Computed values

When InZn₂Au₂ in P4/mbm is calculated with r2SCAN, the atomic volume is 17.9 Å^3/atom.